First-principles data

| Formula | Symmetry | Case | Theory | Remark | ΔE_sub [eV] |
|---|---|---|---|---|---|
| trigonal Sn5Te7 | No. 164 | Bi substitutional on Sn (site 2 of 3), 1 of 15 replaced | PET-OMat-S (machine-learned potential) | doubtful: it includes the strain energy of another functional's geometry | 0.04 |